Simulation summary

Formula & Space group & Method & Other spins edge below the valence band top [eV] & Other spins edge above the conduction band bottom [eV] \\
\hline
triclinic C$_{14}$H$_{18}$CuN$_4$O$_{14}$ & No. 2 & r2SCAN+rVV10 & 0.48 & 1.06 \\